Simulation summary

germanium (Ge), Zn at an interstitial site, charge q = 0, n$_{def}$ = 1×10²⁰ cm⁻³ / PBEsol (partly with r2SCAN force constants) + T-matrix and Boltzmann transport (remark: the same calculation in r2SCAN missed its lab check; from a small supercell, whose images affect the defect strongly; the host's gap nearly or wholly closes in this functional; sensitive to a small gap between the defect's levels) / average rate of phonon scattering by defects at 0.5 THz 0.072 ns⁻¹ / average rate of phonon scattering by defects at 1 THz 2.0 ns⁻¹ / average rate of phonon scattering by defects at 1.5 THz 110 ns⁻¹ / average rate of phonon scattering by defects at 2 THz 57 ns⁻¹ / average rate of phonon scattering by defects at 3 THz 41 ns⁻¹ / average rate of phonon scattering by defects at 4 THz 29 ns⁻¹